## baddeleyite (ZrO2), point defect B_Zr
DD-RSH-CAM results
remark: this charge state isn't settled
closest boron–oxygen distance, charge state +2: 1.35 Å
off-center distance of the B dopant, charge state +2: 1.42 Å